Tl3AgMn2Cl8 (P-3m1)
functional: r²SCAN+U+rVV10
net magnetization: 0.00 μB/atom

NbSb2 (niobium diantimonide) (I4/mcm)
functional: r²SCAN
wavelength of the reflectance dip: 480 nm
reflectivity at the dip: 48 %

Hf2NbSb (P4/mmm)
functional: r²SCAN
mean atomic volume: 20.6 Å³/atom

Mg2MoPt9 (P4/mmm)
functional: r²SCAN
modulus of the Mo atomic spin moment with SO coupling: 0.40 μB
net μ_spin (SOC): 0.43 μB per formula unit